Calculated properties

Compound, Symmetry, Case, Method, Surface energy [J/m²]
Mo₃Ta₂Ti (110) surface, P4/mmm, 4.5 Å thick layer, EAM (force field), 1.98